We ran RPBE ΔSCF on r²SCAN+rVV10 geometries on an F atom (bonded to 2 Al of the surface; one of 2 alike) of reacted F2 (split into 2 × F (on Al)) on bare NiAl (110) substrate (areal coverage of 1.08 per square nanometer) (remark: not checked against measurements; other products may be lower) and found that its F 1s BE shift vs. F bound to F in F2(g), with the adsorbate-free surface's work function added is -7.17 eV.

When gaseous GaCl3(NHMe2)⁻ (doublet, anion of: trichloro(dimethylamine)gallium) is calculated with ωB97X-D3(BJ), the ∠(Cl–Ga–N)_max is 93 °.